DFT results

the aqueous equilibrium [CoF2(H2O)4] ⇌ [CoF2(OH)(H2O)]⁻ + 2 H2O + H⁺
functional: ωB97M-V/SMD//B3LYP-D4 with no outer waters and a literature proton hydration energy
remark: this method missed its lab check; the method's mean absolute error on like measurements is 4.1 log units
negative base-10 logarithm of the acid dissociation constant at 25 °C: 8.8
Δ_rG° at 25 °C: 50.0 kJ mol⁻¹

gaseous Pd(OH)2⁺, quartet, cation of: dihydroxopalladium
functional: ωB97X-D3(BJ)
ZPE correction: 0.657 eV
harmonic frequency of the softest vibrational mode: 137 cm-1
highest normal-mode frequency (harmonic): 3716 cm-1

Si (elemental silicon), Ni_i-S_Si associate, net spin 0 μB at charge 0 and 1 μB at charge -1, in a metastable form at charge 0
functional: r2SCAN + one-dimensional multiphonon theory with HSE06 coupling
remark: it has rearranged away from the named sites; other routes probably dominate; such values missed their lab check badly, and real capture can be far faster
direct MPE electron capture cross section at room temperature (initial charge 0): 1.9e-16 cm²

polar orthorhombic (Pca21) HfO2, (001) film at -2% biaxial strain
functional: r2SCAN+rVV10
remark: not checked against measurements
a-axis length: 5.126 Å
cell parameter b: 4.918 Å
unit-cell dimension along the c axis: 5.110 Å

one Ir atom on free-standing monolayer h-BN with a single B vacancy, at 4% biaxial tension
functional: r2SCAN+rVV10
remark: this method missed its lab check
adsorption energy at the most stable site, relative to the isolated atom (positive = bound): 9.40 eV
saddle-point energy for permeation relative to the free atom: -8.28 eV
energy relative to bulk Ir at its deepest site: -1.82 eV
energy relative to bulk Ir at the transition state for passing through: -0.69 eV
relative energy of the deepest site (zero: adatom on pristine sheet): -8.08 eV
energy of the penetration transition state referenced to the adatom on the pristine sheet: -6.96 eV

atomic H adsorbed on Mo(321) precovered with 16.2 Si per nm², 1.11 nm² cell
functional: RPBE//rev-vdW-DF2
remark: the same calculation in rev-vdW-DF2 missed its lab check on clean surfaces
E_form (ref. H2(g)): -0.08 eV
adsorption energy penalty vs. the clean surface (positive = weaker binding): 0.61 eV

gas-phase dissociation TaCl4(OiPr) → TaCl4 + OiPr
functional: PBE0-D3(BJ)//ωB97X-D3(BJ)
remark: not checked against measurements
energy required to break the bond at T = 0 K: 4.09 eV

a-InGaZnO4 (low density, 4.75 g/cc), O atom (neighbours Zn at 2.10 Å (which has 4 O), In at 2.15 Å (5 O), In at 2.16 Å (3 O), In at 2.36 Å (6 O); 2.87 Å from the defect) at an O vacancy (charge +1; the missing O was bonded to 2 In and 1 Zn; nearest metals In at 2.0 Å, In at 2.5 Å, Zn at 2.7 Å, Ga at 3.3 Å and In at 3.6 Å)
functional: LAK on r2SCAN geometries
remark: not checked against measurements; a learned potential made the glass; this form is never the stable one in HSE06
¹⁷O isotropic hyperfine coupling constant: -55.5 MHz
principal ¹⁷O hyperfine coupling constant of smallest magnitude: -42.8 MHz
intermediate-magnitude principal value of the ¹⁷O hyperfine tensor: -42.9 MHz
largest-magnitude principal value of the ¹⁷O hyperfine tensor: -80.8 MHz

the gas-phase reaction Sn(Me-amd)2 + H2O → Sn(OH)(Me-amd) + HMe-amd, Me-amd: N,N'-dimethylacetamidinato
functional: ωB97M(2)//PBE0-D3(BJ)
remark: not checked against measurements
enthalpy of reaction at 298 K: 12.1 kJ mol⁻¹

CuAu-I ordered In0.5Ga0.5As, point defect In_As, net spin 1 μB at charge +1 and 0 μB at charge 0
functional: HISS + one-dimensional multiphonon theory with HSE06 coupling
remark: other routes probably dominate; such values missed their lab check badly, and real capture can be far faster
direct MPE electron capture cross section at room temperature (initial charge +1): 7.7e-18 cm²

*CH3CH(CH3)CH2CH(CH3)CH3 → *CH3CH(CH3)CH2C(CH3)CH3 + *H over Ru(10-11)
functional: harmonic transition-state theory on optB88-vdW//rev-vdW-DF2
remark: the same calculation in rev-vdW-DF2 missed its lab check on barriers
lg(k_fwd/s⁻¹) at 200 °C: 6.3
lg(k_fwd/s⁻¹) at 300 °C: 7.5
lg(k_fwd/s⁻¹) at 400 °C: 8.3
log10(k_rev/s⁻¹) at 300 °C, per site at unit coverages: 6.9
log10 γ at 300 °C, γ = reaction probability per gas-surface collision: -1.5

second transition state in the aqueous cleavage of the Ge-Si bond of Ge(OSiH3)2(SiH3)-SiH3 (a cluster model of SiGe under its native oxide) by F⁻, 3 further explicit waters, etchant at 1 mol/L, associative path; at this point: Ge-O forms and Ge-Si breaks
functional: B3LYP-D4/C-PCM
Ge(central)–Si(leaving) bond length: 3.324 Å
imag. freq. (abs. value): 73 cm-1
Ge-O distance (forming bond): 2.998 Å
bond angle between the attacking and departing groups: 103 °

aluminum-doped Hf0.5Zr0.5O2 in the polar Pca2_1 phase, Al on 6.25% of cation sites with compensating V_O on 1.56% of O sites, clamped to the polar phase's (111) plane at -2% biaxial strain, in its own lowest orientation, one quasi-random Hf15Zr15Al2O63 cell
functional: r2SCAN+rVV10
remark: not checked against measurements; the polar phase is strongly distorted; the best-oriented polar phase is strongly distorted
ΔE relative to the polar Pca2_1 film: 0.0 meV per formula unit

dissociative attachment of an electron to an isolated Co(C3H5) molecule to give the allyl anion and atomic cobalt
functional: B2GP-PLYP-D3(BJ)//ωB97X-D3(BJ)
remark: not checked against measurements
thermochemical threshold at 0 K: 1.37 eV

As on Ga's site near the interface of Al2O3 on As-terminated In0.5Ga0.5As(001), 2.2 Å into the In0.5Ga0.5As from interface 2, the lower As-terminated (001) face of In0.5Ga0.5As against Al2O3, at a site bonded to 4 As
functional: TASK
remark: one site in one model; includes a wider rearrangement of the stack; the same calculation in HSE06 missed its lab check
effective correlation energy U (negative for negative-U behavior), charge state +1: 0.07 eV

CaCu in No. 11, r2SCAN structure, axes b < a < c
functional: r2SCAN + Boltzmann transport with a constant mean free path
remark: this method missed its lab check; so anisotropic that a polycrystal's value can lie far from the mean
ordinary R_H at 295 K (low-field limit, directional average, negative if electron-like): -3.96 ×10⁻¹⁰ m³/C

pair of neutral Cr and Pd atoms in vacuum, lowest electronic state found, classical scattering by the repulsive part of the potential, by centre-of-mass energy
functional: scalar-relativistic LDA
remark: not checked against measurements
momentum-transfer cross section at 100 eV: 3.78 Å²
momentum-transfer cross section at 300 eV: 2.41 Å²
momentum-transfer cross section at 1000 eV: 1.37 Å²
momentum-transfer cross section at 3000 eV: 0.722 Å²

HNEt2 adsorbed on bare Ge(100), with buckled dimers (p(2×2)), coverage 0.78 per nm², intact
functional: ωB97M-V//r2SCAN+rVV10
remark: the same calculation in r2SCAN+rVV10 missed its lab check
binding energy to the surface (negative if bound): -1.74 eV

Ir (iridium), Vac_Ir-Si_Ir associate, in the lowest form on its migration path
functional: DFT-PBEsol
remark: this method missed its lab check
V_rel: -6.6 Å3

TiN (titanium mononitride), Vac_Ti-Ag_Ti associate, in the lowest form on its migration path
functional: RPBE
remark: a rival form or path lies close; not checked against measurements
V_rel: 4.4 Å3

otherwise clean Si(001)-(2×1) with one Ge substituent in the nearest equivalent top site unbonded to the site, reaction H* + H* → H2(g) (recombinative desorption) at the two atoms of one dimer (Si-H and Si-H), 2.36 nm² cell
functional: RPBE//r2SCAN+rVV10
remark: not checked against measurements
reaction energy ΔE_r to the isolated products: 1.65 eV
energy of reaction to the adsorbed products (desorption not included): 1.67 eV
desorption energy of the gaseous product: -0.02 eV

amorphous indium gallium zinc oxide with an atomic ratio of In:Ga:Zn = 2:1:2, Zn atom (neighbours O at 1.91, 1.99, 1.99 and 2.01 Å; nearest metal Zn at 2.83 Å; 3.65 Å from the defect) at interstitial H (charge +1; as a hydroxyl; nearest metals Zn at 2.5 Å, Zn at 2.5 Å, Zn at 2.5 Å, In at 2.6 Å and In at 2.7 Å)
functional: DFT-r2SCAN
remark: not checked against measurements; a learned potential made the glass; the structure isn't a minimum in HSE06; without the cell's charged background, about 0.2 eV higher per unit of positive charge; with the core hole its sign may differ
ΔE_B(Zn 1s, initial state) with respect to the pristine-film Zn average: 0.00 eV
change in the atom's initial-state Zn 1s binding energy on introducing the defect: 0.17 eV

gas-phase reaction [La(OiPr)3]2 → 2 La(OiPr)3
functional: a collision-limit estimate on ωB97M(2)//PBE0-D3(BJ)
remark: not checked against measurements
common logarithm of an upper bound on the high-pressure-limit rate constant in s⁻¹ at 200 °C: -4.4
common logarithm of an upper bound on the high-pressure-limit rate constant in s⁻¹ at 300 °C: 0.2
common logarithm of an upper bound on the high-pressure-limit rate constant in s⁻¹ at 400 °C: 3.5

Rh(211) surface reaction between an adsorbed hfac ligand and N2H4* that produces H(hfac)* and NH2NH*, Hhfac: hexafluoroacetylacetone (enol), hfac: hexafluoroacetylacetonate
functional: rev-vdW-DF2
remark: not checked against measurements
energy change of the surface reaction, each species adsorbed on its own: -0.22 eV

α-quartz SiO2(0001) slab terminated with 9.7 fluorine atoms per nm², etch step (*O)SiF3 + HF(g) + HF(g) → *OH + HF(g) + SiF4(g) (HF breaking the last Si-O back bond, with a second HF as the proton's relay; once the site has reacted with 1 HF), 1.44 nm² cell
functional: HSE06-D3(BJ)//r2SCAN+rVV10 with a ωB97M-V cluster correction
remark: r2SCAN+rVV10 missed its lab check on barriers; a higher saddle may lie on the way; the saddle covers only a later part of the step
energy of the transition state with respect to the infinitely separated reactants: 0.85 eV

unsupported 8-cation-layer ZrO2 (011) slab cleaved from the antipolar Pbca phase, indexed on a 10.1 × 5.3 × 5.1 Å cell, with 3 H2O taken up on each face per 74 Å² cell
functional: one-shot HSE06 on r2SCAN+rVV10 orbitals and geometries
remark: not checked against measurements
energy above the monoclinic bulk (space group P21/c), with H2O referenced to the free molecule at 0 K: 190.7 meV per cation
polymorph energy of the bulk from which the slab was cut, measured from the monoclinic (P21/c) bulk: 54.5 meV per cation

GaN (gallium(III) nitride), point defect Zn_Ga, charge 0, spin 1/2, about Cs symmetry, nucleus: Ga with 4 N at 1.93 to 1.95 Å, 1.94 Å from the atom with the most spin, mean of 2 alike
functional: r2SCAN on HSE06 geometries
C_Q(⁶⁹Ga): 7.00 MHz
spin-up minus spin-down electron count in the atom's Voronoi cell: -0.003 electrons

initially bare wurtzite ZnO(10-10) after substituting 2 Cl for each of 0.7 O per nm², 1.34 nm² cell
functional: r2SCAN+rVV10
remark: from a provisional projection
initial-state average ICOHP of the back bonds to O left unbroken, for surface Zn that gains 1 added Cl neighbors: -2.12 eV
back-bond strength as mean ICOHP after modification, intact Zn–O bonds of surface Zn bonded to 1 added Cl: -2.14 eV

RhF5* on the Si-terminated RhSi(011) surface (MnP structure type, axes b < a < c)
functional: rev-vdW-DF2
remark: this method missed its lab check
ΔE_ads (negative for stable adsorption): -6.74 eV
formation energy, ΔE_form, using solid Rh, HF gas and H2 gas as references: -0.15 eV

a Si dangling bond (backed by two Si and one O) near the interface of La-doped HfO2/SiO2 on Si(001), 0.5 Å into the Si from interface 1, the upper (001) face of Si against SiO2
functional: DFT-HSE06
remark: one site in one model; this method failed its lab check; includes rebonding
vertical CTL (-1 → 0) referenced to the Si VBM: 0.60 eV
lattice relaxation energy following the vertical -1 → 0 transition: 0.52 eV
ΔQ = (Σ m_i ΔR_i²)^½ between charge states 0 and -1: 6.4 amu^½ Å

interstitial O2 in amorphous In-Ga-O (In:Ga = 2:1), at a site beside a void where it rests at charge 0 as a triplet O2 molecule, with O bonded to no metal, and O bonded to no metal
functional: DFT-r2SCAN
remark: a learned potential made the glass; not checked against measurements, and a related check on crystals missed; one site in one model
charge-state transition level (0/-1) under the CBM: -0.13 eV

GaAs (gallium(III) arsenide), point defect Zn_Ga
functional: DD-RSH-CAM + a hydrogenic model with r2SCAN's band mass
remark: spin-orbit coupling matters here, and is left out; this method missed its lab check
charge-state transition level (0/-1) referenced to the VBM: 0.03 eV
charge-state transition level (0/-1) under the CBM: 1.54 eV
measured: GaAs (F-43m): defect level above the valence band = 0.03 eV (for Zn, acceptor, approximate), defect level above the valence band = 30.7 meV (for Zn, acceptor on Ga site)